Calculated properties

ZrTi2N3 (#164) / DFT-PBE / DOS near EF (about ±0.4 eV) 0.393 states/eV per atom
Si2GeC (#115) / DFT-PBEsol / DOS near EF (about ±0.4 eV) 0.197 states/eV per atom / largest normal-mode wavenumber at the simulation cell's Brillouin-zone center 616.0 cm^-1
CaHfCu7Hg3 (#6), Ag incorporated on the Cu sublattice (site 1 of 7), 14.3% Ag doping / DFT-PBE / DOS near EF (about ±0.4 eV) 0.480 states/eV per atom
ThAl2 (#227), Zn incorporated on the Al sublattice, 1 of 16 replaced / DFT-PBEsol / DOS near EF (about ±0.4 eV) 0.843 states/eV per atom